DFT results

Ti2ZnN [Cmcm], (001) surface by r²SCAN -> surface energy 1.80 J/m²
α-Zn2BaAs2, (103) face by r²SCAN (remark: may be polar) -> surface energy 0.74 J/m²
Ba3Au2Sn3 [Cmcm], (041) surface by PBEsol -> surface energy 0.54 J/m²
FeSi-type OsSi [P213], (100) surface by r²SCAN -> surface energy 2.41 J/m²
InLa2O2 [I4/mmm, no. 139], (103) face by r²SCAN -> surface energy 0.67 J/m²
ullmannite-type NiSbSe, (100) face, no spin by r²SCAN -> surface energy 0.51 J/m²
Ga4GeS4 [Pa-3, no. 205], (210) face by r²SCAN -> surface energy 0.71 J/m²
Pt8Mg [I4/mmm, no. 139], (211) face by r²SCAN -> surface energy 1.89 J/m²
YPt2B2C [I4/mmm], (112) surface by r²SCAN -> surface energy 1.26 J/m²
SnSc5Te5 [C2/m, no. 12], (101) face by r2SCAN+rVV10 -> surface energy 0.62 J/m²
SnIn2ZnO6 [R3, no. 146], (10-17) face by r²SCAN -> surface energy 1.21 J/m²
ordered Ta1.5Nb1.5Sn [R32, no. 155], (12-32) face by r²SCAN -> surface energy 2.04 J/m²